Within rev-vdW-DF2//r2SCAN+rVV10, F adatom on H-terminated Si(110) (one H per top-layer Si atom) (surface coverage 0.80 /nm²) (remark: not checked against measurements; a bond of the surface opens) is found to have an E_ads (negative for stable adsorption) of -3.57 eV and an E(adsorbate/surface) − E(surface) − ½E(F2) of -2.40 eV.

PhSH adsorbed on bare Mo(110) (molecular adsorption, coverage 0.89 nm⁻²) was studied in r2SCAN+rVV10 (remark: this method missed its lab check; at best metastable, as a reacted form is lower in r2SCAN+rVV10), where its E_ads (negative for stable adsorption) equals -3.80 eV.

Ni(acac)2 on α-Al2O3(0001) bearing 15.3 nm⁻² bridging OH (molecular adsorption, coverage 0.73 nm⁻²) was studied in RPBE-D3//r2SCAN+rVV10 (remark: not checked against measurements), where its E_ads (negative for stable adsorption) equals -1.70 eV.

Within HSE06-D3//r2SCAN+rVV10, AlMe3 adsorbed on β-Si3N4(0001) with 6.0 F and 6.0 NH per nm² (coverage 0.67 per nm², intact) (remark: not checked against measurements; counts from the monomer, though the vapour can be largely dimers; at best metastable, as a reacted form is lower in r2SCAN+rVV10) is found to have an E_ads (negative for stable adsorption) of -0.76 eV.

Within rev-vdW-DF2, AlMe2Cl adsorbed on bare CoSi2(111), ending in a Si-Co-Si trilayer (molecular adsorption, coverage 0.91 nm⁻²) (remark: not checked against measurements; counts from the monomer, though the vapour can be largely dimers; at best metastable, as a reacted form is lower in r2SCAN+rVV10) is found to have an E_ads (negative for stable adsorption) of -1.17 eV.

Within RPBE-D3//r2SCAN+rVV10, SiF2-adsorbed α-cristobalite SiO2 (101) surface, 4.9 single silanol groups/nm² (molecular adsorption, coverage 0.61 nm⁻²) (remark: the same calculation in r2SCAN+rVV10 missed its lab check; at best metastable, as a reacted form is lower in r2SCAN+rVV10) is found to have an E_ads (negative for stable adsorption) of -0.53 eV.

HF/Ru(0001), clean surface (molecular adsorption, coverage 0.99 nm⁻²) was studied in rev-vdW-DF2 (remark: the same calculation in r2SCAN+rVV10 missed its lab check), where its E_ads (negative for stable adsorption) equals -0.21 eV.

atomic I adsorbed on Si-terminated tetragonal MoSi2(112) precovered with 14.5 O per nm² (1.24 nm² cell) was studied in RPBE//rev-vdW-DF2 (remark: the same calculation in rev-vdW-DF2 missed its lab check on clean surfaces; the surface itself rearranges; the layer has a lower arrangement that the search missed; may include a further rebuilding of the surface), where its adsorption energy (negative values indicate binding) equals -2.26 eV and its adsorption energy difference from the bare surface (positive if weaker) equals 0.06 eV.

atomic Cl adsorbed on fluorinated monoclinic HfO2(-111), with 18.3 F per nm² (coverage 0.76 per nm²) was studied in HSE06-D3//r2SCAN+rVV10 (remark: not checked against measurements; the surface is metastable, as it has a lower form; a bond of the surface opens), where its E_ads (negative for stable adsorption) equals -0.38 eV and its E(adsorbate/surface) − E(surface) − ½E(Cl2) equals 0.94 eV.

Within rev-vdW-DF2//r2SCAN+rVV10, Ti(NMe2)4 adsorbed on AlN(0001), with NH2 on three in four of the top Al atoms and NH3 on the rest (molecular adsorption, coverage 1.00 nm⁻²) (remark: not checked against measurements; the slab has an unscreened polarization field) is found to have an E_ads (negative for stable adsorption) of -0.62 eV.

SiH4 on GaN(0001) terminated by a 3:1 mix of OH and H2O on the top Ga atoms (molecular adsorption, coverage 0.95 nm⁻²) was studied in RPA+rSE@PBEsol//r2SCAN+rVV10 (remark: not checked against measurements; the slab has an unscreened polarization field; the surface is metastable, as it has a lower form; at best metastable, as a reacted form is lower in r2SCAN+rVV10), where its E_ads (negative for stable adsorption) equals -0.19 eV.

MgCp2 adsorbed on bare Ge(100), with buckled dimers (p(2×2)) (molecular adsorption, coverage 0.78 nm⁻²) was studied in RPBE-D3//r2SCAN+rVV10 (remark: the same calculation in r2SCAN+rVV10 missed its lab check; partly dissociated, with a bond stretched by over 18%), where its E_ads (negative for stable adsorption) equals -1.05 eV.